First-principles data

Calculations on Au2SbTe [No. 166] with DFT-PBEsol yield a formation energy per atom of -0.05 eV per atom.
Calculations on padmaite (PdBiSe) with PET-MAD-S 1.6 (machine-learned potential) yield a formation energy per atom of -0.42 eV per atom.
Calculations on PtCu3Al4 [No. 229] with DFT-PBEsol yield a formation energy per atom of -0.40 eV per atom.
Calculations on Y5S6 [No. 12] with PET-MAD-S 1.6 (machine-learned potential) yield a formation energy per atom of -2.40 eV per atom.
With DFT-PBEsol, we obtain for Rb2CdZn2O4 [No. 12] a formation energy per atom of -1.30 eV per atom.
Calculations on AuAlS2 [C2/c] with DFT-r2SCAN yield a formation energy per atom of -0.84 eV per atom.
With DFT-r2SCAN, we obtain for BaCaRuAlO6 [F-43m] (remark: not the ground state) a formation energy per atom of -2.52 eV per atom.
With PET-OMat-S (machine-learned potential), we obtain for Al4Ti3C6 [R-3m] a formation energy per atom of -0.40 eV per atom.
With DFT-HSE06, we obtain for Mg3Zn8Al [No. 160] a formation energy per atom of -0.05 eV per atom.
Calculations on Mg2CdSe3 [No. 9] with DFT-r2SCAN yield a formation energy per atom of -1.23 eV per atom.
Calculations on Ti4CuAg11 [No. 221] with DFT-PBEsol yield a formation energy per atom of 0.08 eV per atom.
With r2SCAN+rVV10, we obtain for Mg2Co2Ge [No. 127] (remark: doubtful: it includes the strain energy of another functional's geometry) a formation energy per atom of -0.03 eV per atom.